With DFT (r2SCAN), we obtain for trigonal MnNiSe₂ [P3̄m1, trigonal] a mean Bader effective charge QB of Ni of 0.65 e, a mean Bader effective charge QB of Mn of 1.16 e and a mean Bader effective charge QB of Se of -0.91 e.

With DFT (r2SCAN), we obtain for Ta2WZn [P4/mmm] a volume per atom of 16.4 Å³/atom.

Calculations on monoclinic O₁₂P₄Sb [P2₁, monoclinic] with DFT (r2SCAN) yield a Sb spin moment magnitude (with SOC) of 0.16 Bohr magnetons.

With r2SCAN+rVV10, we obtain for monoclinic C₈H₈Br₂O₂ [P2₁/c, monoclinic] a mean Bader atomic volume of carbon of 9.8 Å^3, a mean Bader atomic volume of hydrogen of 6.3 Å^3, a mean Bader atomic volume of oxygen of 13.9 Å^3 and a mean Bader atomic volume of bromine of 34.3 Å^3.

With DFT (r2SCAN), we obtain for monoclinic Ba₄Ge₂Sn₅ [P2/m, monoclinic] a Ba 5d PDOS at EF (states/eV/Ba atom) of 0.55, a Sn 5s PDOS at EF (states/eV/Sn atom) of 0.051, a Sn 5p PDOS at EF (states/eV/Sn atom) of 0.42, a Ge 4s PDOS at EF (states/eV/Ge atom) of 0.073 and a Ge 4p PDOS at EF (states/eV/Ge atom) of 0.36.

With DFT (r2SCAN), we obtain for NH4CmP4O12 [C2/c] a calculated bandgap energy of 4.87 eV.

With r2SCAN shifted to the HSE06 gap, we obtain for Sr2RhPaO6 [Fm-3m] a direct optical absorption onset E_onset at 10 μm⁻¹ of 4.54 eV, an α_direct at λ = 589 nm of 0.00 per μm and a theoretical maximum power conversion efficiency of a 0.5 μm thick solar cell from direct absorption of 0.0 %.

Calculations on hexagonal B₈ScV₃ [P6/mmm, hexagonal] with DFT (r2SCAN) yield a volume per atom of 8.2 Å³/atom.

With DFT (r2SCAN), we obtain for trigonal Cu₄Mg₃Zr₂ [P3̄m1, trigonal] a distance between nearest copper atoms of 2.51 angstrom, a NN Zr–Cu separation of 2.65 angstrom and a NN Mg–Cu separation of 2.66 angstrom.

With DFT (r2SCAN), we obtain for orthorhombic Ga₈Mg₃Sr₃ [Immm, orthorhombic] a (ρλ)_max (worst transport axis) of 38.3 ×10⁻¹⁶ Ω m².

With DFT (r2SCAN), we obtain for hexagonal BaSe₃V a calculated bandgap energy of 0.00 eV.

With r2SCAN+rVV10, we obtain for rhombohedral Cu₃Te₃Tl [R3̄, rhombohedral] a N(EF) of 0.63 per eV per atom.